Calculated properties

According to optB88-vdW//PBE0-D3(BJ), the gas-phase reaction CH3F → CH2F + H (remark: not checked against measurements) has a reaction enthalpy Δ<sub>r</sub>H at T = 298 K of 413.0 kJ mol⁻¹.